Simulation summary

KNaCdTe2 (I-4m2) by r²SCAN+rVV10 => hull distance 46 meV per atom, cohesive energy (E_coh) 2.60 eV atom⁻¹, mass density 4.32 g/cm³, formation enthalpy with spin-orbit coupling -0.914 eV atom⁻¹